Simulation summary

Task: estimate the r²SCAN on HSE06 geometries result for Be on C's site next to a vacancy of C in C (space group Fd-3m) (charge -1, spin 1/2, about Cs symmetry, nucleus: Be with 3 C at 1.74 to 1.81 Å, part of the defect, 2.31 Å from the atom with the most spin).
Answer: isotropic ⁹Be hyperfine coupling a 9.07 MHz, axial ⁹Be hyperfine coupling b (A∥ = a + 2b) -0.82 MHz, quadrupole coupling eQVzz/h of ⁹Be -0.60 MHz and net spin on the atom (in its Voronoi cell) -0.021 electrons

Task: estimate the r²SCAN on HSE06 geometries result for the (Be_Al–Be_Al) defect complex in wurtzite AlN (charge -1, spin 1/2, about Cs symmetry, nucleus: Be with 4 N at 1.77 to 1.84 Å, part of the defect, 1.77 Å from the atom with the most spin).
Answer: isotropic ⁹Be hyperfine coupling a 4.83 MHz, axial ⁹Be hyperfine coupling b (A∥ = a + 2b) -0.96 MHz, quadrupole coupling eQVzz/h of ⁹Be 0.25 MHz and net spin on the atom (in its Voronoi cell) -0.008 electrons

Task: estimate the HSE06 hybrid DFT result for the (Be_Si–B_C) defect complex in 4H-SiC (4H polytype, charge -2, spin 1/2, on the hexagonal site of Si and the quasi-cubic site of C, about Cs symmetry, nucleus: Be with 3 C at 1.85 Å and 1 B at 2.12 Å, part of the defect, 2.12 Å from the atom with the most spin).
Answer: isotropic ⁹Be hyperfine coupling a -6.54 MHz, axial ⁹Be hyperfine coupling b (A∥ = a + 2b) -3.39 MHz, quadrupole coupling eQVzz/h of ⁹Be 1.11 MHz, field-gradient asymmetry η 0.02, net spin on the atom (in its Voronoi cell) 0.167 electrons and net s spin on the atom (in its PAW sphere) 0.006 electrons